polar Pca2_1 Hf0.5Zr0.5O2(001) slab between the (110) faces of two molybdenum electrodes shorted together, 8 cation planes thick, ordered alloy, bcc Mo strained to fit the film, abrupt single-domain model, polarization counted from cubic fluorite, with 1/2 O added for each outermost cation at its top interface, polarized away from the top interface
functional: LDA on r²SCAN+rVV10 geometries
remark: the same calculation in HSE06 missed its lab check
electron SBH at the interface on the tail side of the polarization vector: 1.13 eV
EC − EF at the interface that the polarisation points towards: 1.10 eV
Schottky barrier for holes ΦBp (P away from the contact): 2.85 eV
p-type SBH (polarization into the interface): 2.88 eV

polar Pca2_1 Hf0.5Zr0.5O2(001) slab between the (110) faces of two tungsten electrodes shorted together, 8 cation planes thick, ordered alloy, bcc W strained to fit the film, abrupt single-domain model, polarization counted from cubic fluorite, with 1/2 H added for each outermost cation at its top interface, polarized away from the top interface
functional: PBEsol with a finer k-mesh on r²SCAN+rVV10 geometries
remark: the same calculation in HSE06 missed its lab check
electron SBH at the interface on the tail side of the polarization vector: 1.59 eV
EC − EF at the interface that the polarisation points towards: 1.64 eV
Schottky barrier for holes ΦBp (P away from the contact): 2.46 eV
p-type SBH (polarization into the interface): 2.41 eV